Calculated properties

compound  space group  system  method  remark  isotropic ²⁷Al hyperfine coupling a [MHz]  axial ²⁷Al hyperfine coupling b (A∥ = a + 2b) [MHz]
alpha-Al2O3  R-3c  carbon–carbon defect pair (C(O)–C(O)), charge 0, spin 1, about C1 symmetry, nucleus: Al with 5 O at 1.87 to 2.02 Å and 1 C at 1.97 Å, 2.78 Å from the atom with the most spin  DD-PBE0 on HSE06 geometries  the isotropic part lacks core polarization  90.1  5.72
hexagonal La2O3  P-3m1  Al on La's site next to F on O's site, charge 0, spin 1/2, on the O site with 6 La at a mean 2.73 Å, about C1 symmetry, nucleus: Al with 4 O at 1.79 to 1.81 Å, part of the defect, 3.95 Å from the atom with the most spin  PBEsol on HSE06 geometries  the cell is far too small for this state; the isotropic part lacks core polarization  15.3  0.26
GaN  -  aluminum–fluorine defect pair (Al(Ga)–F(i)), charge 0, spin 1/2, about Cs symmetry, nucleus: Al with 1 F at 1.72 Å and 3 N at 1.87 to 1.88 Å, part of the defect, 3.11 Å from the atom with the most spin  PBEsol on HSE06 geometries  this charge is never the stable one; the isotropic part lacks core polarization  -1.87  0.63
AlN  -  hafnium–silicon defect pair (Hf(Al)–Si(Al)), charge +1, spin 1/2, about C1 symmetry, nucleus: Al with 4 N at 1.86 to 1.89 Å, 3.18 Å from the atom with the most spin  DD-PBE0 on HSE06 geometries  sensitive to the k-mesh; the isotropic part lacks core polarization  33.0  2.22
3C-SiC  F-43m  Al on Si's site next to Al on Si's site, 3C polytype, charge -1, spin 1/2, about C2v symmetry, nucleus: Al with 4 C at 1.96 to 2.01 Å, part of the defect, 2.01 Å from the atom with the most spin, mean of 2 alike  HSE06 hybrid DFT  the isotropic part lacks core polarization  -30.2  9.52
tetragonal HfSiO4  I41/amd  aluminum–phosphorus defect pair (Al(Si)–P(Si)), charge +1, spin 1/2, about Cs symmetry, nucleus: Al with 4 O at 1.70 to 1.81 Å, part of the defect, 1.81 Å from the atom with the most spin  PBEsol on HSE06 geometries  the isotropic part lacks core polarization  -18.2  0.78